- triclinic C15H8Br2O3 [P-1, no. 2]: r2SCAN+rVV10 hull distance 283 meV/atom, cohesive energy (E_coh) 5.34 eV atom⁻¹, mass density 2.02 g/cm^3